Simulation summary

| Compound | Case | Theory | Remark | Nuclear quadrupole coupling constant C_Q of ⁶⁷Zn [MHz] |
|---|---|---|---|---|
| amorphous InGaZnO4 (cooled at 270 K/ps) | Zn atom (bonded to 3 O at 1.85 to 1.96 Å), defect-free, quenched sample 2 | r2SCAN with semicore states | such values missed their lab check; a learned potential made the glass | 54.9 |